r2SCAN gives CuGaSi2N4 (Pc, no. 7) a volume of 10 A^3/atom. r2SCAN+rVV10 gives AgGaNb2S5 (Pca2_1, no. 29) a volume of 19 A^3/atom. r2SCAN gives ScCo2Pt (R-3m) a volume of 15 A^3/atom. r2SCAN+U+rVV10 predicts that Y2CoSnO6 (P31m) has a volume of 13 A^3/atom. r2SCAN gives ZnAlN (Pm) a volume of 12 A^3/atom. r2SCAN gives Lu10Mo3Fe15CoAl (R3m, no. 160) a volume of 16 A^3/atom. r2SCAN+rVV10 predicts that Ge2Te (P-3m1, no. 164) has a volume of 27 A^3/atom. r2SCAN+rVV10 gives SnGeSiS6 (P-1) a volume of 23 A^3/atom. r2SCAN+U gives Cu2GeO4 (P4/nmm, no. 129) a volume of 12 A^3/atom. r2SCAN+rVV10 predicts that InSnSb (P3m1) has a volume of 29 A^3/atom. r2SCAN predicts that Sc6InGaB2 (Fm-3m, no. 225) has a volume of 20 A^3/atom. r2SCAN gives ZrFe3Co8Al4 (Pm-3m, no. 221) a volume of 12 A^3/atom.